Computed values

Crystal; Symmetry; Method; Field gradient Vzz (Pd) [×10²¹ V/m²]; Field gradient's asymmetry (Pd); Quadrupole coupling size (Pd) [MHz]; Highest NQR line (Pd) [MHz]
Ti₂PdCu₂; No. 129; r²SCAN; -6.77; 0.00; 108; 32.4